Q: What does r2SCAN+rVV10//rev-vdW-DF2 give for the reaction RhH* + H* → Rh* + H2* on Si-terminated MnP-type RhSi(011) (axes b < a < c) (remark: the same calculation in rev-vdW-DF2 missed its lab check; the saddle is only one stage's, and another may be higher; DFT didn't follow the whole path)?
A: The ΔE‡ from the separately adsorbed reactants is 1.14 eV.